{"compound": "Mn2Al2PbSi", "space_group": "P4mm", "system": "spins alternating (110) planes", "method": "LDA", "magnetic moment [μB per atom]": 0.01}
{"compound": "ilmenite-type manganese metastannate", "system": "+3% biaxial strain in (0001), no Poisson relaxation", "method": "mBJ", "magnetic moment [μB per atom]": 0.00}
{"compound": "Fe2AsCl", "system": "nanosheet", "method": "PBE", "magnetic moment [μB per atom]": 1.16}
{"compound": "CaFe2Mn2O8", "space_group": "C2/m", "method": "PBE+U", "magnetic moment [μB per atom]": 0.00}
{"compound": "rhombohedral YMn2O4", "space_group": "R-3m", "method": "r²SCAN+rVV10", "magnetic moment [μB per atom]": 1.29}
{"compound": "Mn2AsPS6", "system": "nanosheet", "method": "HSE06", "magnetic moment [μB per atom]": 0.80}
{"compound": "pyrochlore Tl2Mn2O7", "method": "r2SCAN", "magnetic moment [μB per atom]": 0.54, "experimental value": "saturation moment per atom 0.498 μB (pyrochlore)"}
{"compound": "cubic perovskite lanthanum ferrite", "method": "PBEsol", "remark": "doubtful", "magnetic moment [μB per atom]": 0.54, "experimental value": "LaFeO3 (orthorhombic perovskite, Pnma): saturation moment per atom 0.0088 μB (single crystal, in a saturating field, weak ferromagnetic moment of canted antiferromagnet, bulk)"}